Computed values

Calculations on the (001) surface of ScGa7N8 in Cm (ending in Ga2N2 over Ga2N2 and Ga2N2, from the bulk band edges) with r2SCAN meta-GGA yield an ionization energy of 6.32 eV. Calculations on Ag2NiO2Se2Sr2(001) in I4/mmm, #139 (top layer a half-occupied layer of Ag, then Se, from the bulk band edges) with HSE06 hybrid DFT yield an ionization energy of 5.96 eV. Calculations on GeMgSr(100) in Pnma, #62 (top layer Sr, then Mg, from the bulk band edges) with HSE06 hybrid DFT yield an ionization energy of 1.92 eV. With HSE06 hybrid DFT, we obtain for BaCuO3Sr(100) in C2/m, #12 (top layer BaSrO2, then Cu2O2, from the bulk band edges) an ionization energy of 3.44 eV. Calculations on a (10-10) slab of molybdenum dinitride (MoN2) in P-6m2, #187 (top layer 2 N, then Mo, from the bulk band edges) with r2SCAN meta-GGA yield an ionization energy of 5.03 eV. With HSE06 hybrid DFT, we obtain for ordered Mg0.5Hg0.5S(10-1) in Cm, #8 (top layer MgHgS2, then MgHgS, from the bulk band edges) an ionization energy of 6.63 eV. With r2SCAN meta-GGA, we obtain for the (100) surface of HgZnS2 in P-4m2 (ending in HgS over ZnS, from the bulk band edges) an ionization energy of 6.08 eV. With r2SCAN meta-GGA, we obtain for B2CdFKO6Zn2(11-20) in P-31c, #163 (top layer O, then O, from the bulk band edges) an ionization energy of 6.83 eV. Calculations on stannite-type copper manganese tin selenide(001) (top layer a half-occupied layer of Cu, then 2 Se, pattern: 1 of 2 that end so, from the bulk band edges) with r2SCAN meta-GGA yield an ionization energy of 4.93 eV. Calculations on MnO7P2Rb(100) in P21/c, #14 (top layer O, then PO and 2 O, from the bulk band edges) with HSE06 hybrid DFT yield an ionization energy of 10.34 eV. With HSE06 hybrid DFT, we obtain for ordered Ga0.75Al0.25N(010) in Pm, #6 (top layer GaAlN2, then Ga2N2, from the bulk band edges) an ionization energy of 6.44 eV. Calculations on GaO12P3Zr2(11-20) in R-3c, #167 (top layer 2 O, then a half-occupied layer of O, P, a half-occupied layer of O, 2 P, 2 O and 4 O, from the bulk band edges) with r2SCAN meta-GGA yield an ionization energy of 10.58 eV. With HSE06 hybrid DFT, we obtain for MgN5O2P3Sr(10-2) in P21/c, #14 (top layer PN, then O, from the bulk band edges) an ionization energy of 6.25 eV. Calculations on B6CaO18SnSr6(10-11) in R-3, #148 (top layer O, then B, from the bulk band edges) with HSE06 hybrid DFT yield an ionization energy of 7.54 eV. Calculations on wolframite-type manganese molybdate(001) (top layer O, then O, from the bulk band edges) with r2SCAN+U yield an ionization energy of 7.00 eV. With r2SCAN meta-GGA, we obtain for CaCuSe3Y(011) in Cmcm, #63 (top layer Cu, then Se, from the bulk band edges) an ionization energy of 5.71 eV.